Simulation summary

compound, symmetry, system, functional, electron affinity [eV]
monoclinic Zn2Sn2SbAs3, No. 5, "(100) slab, terminated by half a layer of SbAs over ZnSn, from the bulk band edges", r2SCAN+rVV10, 4.7
monoclinic MgSi16O32, No. 10, "(110) slab, terminated by Si (out of Si2O3) over SiO3 (out of Si2O3) and O, from the bulk band edges", HSE06 hybrid DFT, 1.9
tetragonal AgMg2GaS4, No. 121, "(110) slab, terminated by AgGaS2 over S, from the bulk band edges", HSE06 hybrid DFT, 3.7
tetragonal lanthanum vanadate, No. 141, "(110) slab, terminated by 2 O over LaV, from the bulk band edges", r2SCAN meta-GGA, 4.2